Computed values

Na<sub>2</sub>YPaSe<sub>4</sub> [#10] by HSE06 hybrid DFT -> theoretical band-gap energy 0.00 eV
Sr2SiSe2S2 [P21/m] by HSE06 hybrid DFT -> theoretical band-gap energy 3.47 eV
Cs2Au2P2S6 [C2/m] by HSE06 hybrid DFT -> theoretical band-gap energy 2.72 eV
SiNCl [#29] by HSE06 hybrid DFT -> theoretical band-gap energy 6.97 eV